formula & system & theory & remark & E$_{seg}$ relative to the same defect in bulk NiSi$_{2}$ (negative = bound) [eV] \\
\hline
diffusion of the interstitial C along the coincidence interface of Si-terminated NiSi2(111) with Ti-terminated TiN(111) & matched at 7:12 surface cells, rotated by 10.9°, TiN strained by -2.8% and -2.8% & r2SCAN & this method missed its lab check; an idealized interface & -2.39 \\
diffusion of the pair of substitutional C and a vacancy on Si sites along the Σ11 (113)[1-10] symmetric tilt grain boundary in fluorite NiSi2 & - & PBEsol & not checked against measurements; the defect's lowest form includes an antisite, and might come apart & -1.58 \\
diffusion of the interstitial N along the coincidence interface of Si-terminated NiSi2(111) with Ta-terminated WC-type TaN(0001) & matched at 7:12 surface cells, rotated by 10.9°, TaN strained by -1% and -1% & r2SCAN & this method missed its lab check; an idealized interface & -2.32 \\